Calculated properties

Calculations on Ga(SO4)F (space group P-1) (at 300 K) with DFT (r2SCAN) yield a median mean free path (MFP) of heat-conducting phonons of 18 nm, a median group speed of heat-conducting phonon modes of 3.2 km/s and a median τph (heat carriers) of 5.5 ps.
With DFT (r2SCAN), we obtain for BaGaSnH (space group P3m1) (at a temperature of 300 K) a median mean free path (MFP) of heat-conducting phonons of 34 nm, a median group speed of heat-conducting phonon modes of 1.9 km/s and a median τph (heat carriers) of 17 ps.